First-principles data

According to r2SCAN+rVV10, adsorbed HF on bare W(110) (coverage 0.88 per nm², intact) (remark: at best metastable, as a reacted form is lower in r2SCAN+rVV10) has a shortest adsorbate–surface F–W distance of 2.38 angstrom and a maximum change in F–H bond length upon adsorption of 0.036 angstrom.